Calculated properties

clean Mo(110), reaction MoOCl4 → MoOCl3* + Cl* at a full inhibitor layer of acetic acid (bound by AcOH → C2H3O* + O* + ½ H2; 3.9 per nm²), slab cell with a surface area of 1.54 nm²
functional: rev-vdW-DF2//r2SCAN+rVV10
remark: not checked against measurements; other bonds change too
final-state energy with products adsorbed, relative to reactants at infinite separation: -2.93 eV

breakdown of Ru(CH₃)Cl₃ already adsorbed on ruthenium (0001) into RuCl₃* and CH₃*
functional: r2SCAN+rVV10//rev-vdW-DF2
remark: this method puts whole depositions too far uphill
reaction energy with each species adsorbed separately: 0.16 eV